Calculated properties

Ba2Mn2O5 (Ima2) by PBE+U → maximum local spin moment 4.110 Bohr magnetons